Calculated properties

## Ni₄CoFe₃ [#123]
EAM (force field) results
lowest Γ-point phonon frequency excluding acoustic modes (imaginary reported as negative): 80.12 cm^-1

## In4GaAlP6 [Cm]
PET-MAD-S 1.6 (machine-learned potential) results
lowest Γ-point phonon frequency excluding acoustic modes (imaginary reported as negative): 55.55 cm^-1

## Li2HgSiS2Se2 [Fmm2]
SevenNet-0+D3(BJ) (machine-learned potential) results
lowest Γ-point phonon frequency excluding acoustic modes (imaginary reported as negative): 35.13 cm^-1

## PtRh4 [I4/m]
SevenNet-0 (machine-learned potential) results
lowest Γ-point phonon frequency excluding acoustic modes (imaginary reported as negative): 98.13 cm^-1

## Ta₂TiV₂C₅ [#160]
SevenNet-l3i5 (machine-learned potential) results
lowest Γ-point phonon frequency excluding acoustic modes (imaginary reported as negative): 79.92 cm^-1

## SnHf₂GeO₈ [#65]
SG4 results
lowest Γ-point phonon frequency excluding acoustic modes (imaginary reported as negative): 80.68 cm^-1

## W₆TaNb₂ [#12]
PBEsol results
lowest Γ-point phonon frequency excluding acoustic modes (imaginary reported as negative): 135.1 cm^-1

## InTi₇N₂ [#225]
HSE06 results
lowest Γ-point phonon frequency excluding acoustic modes (imaginary reported as negative): 113.3 cm^-1